DFT results

- BC(ads) on Si-terminated MoSi₂(112), tetragonal phase: optB88-vdW//rev-vdW-DF2 (remark: the same calculation in rev-vdW-DF2 missed its lab check) formation energy w.r.t. BH₃(g) + CH₄(g) + H₂(g) 0.93 eV
- near-interfacial O_i defect in an a-HfO₂/a-InGaZn₄O₇ stack, 1.2 Å into the amorphous HfO2 from interface 1, bonded to 2 O at charge +2, bonded to 2 Hf + 1 Zn at charge -2, Fermi level at the VBM of amorphous InGaZn4O7, against O2 molecules: DFT (r2SCAN) (remark: one site in one model; includes a wider rearrangement of the stack; the defect moves or rebonds away from this site; not checked against measurements) formation energy of the -2 charge state 2.28 eV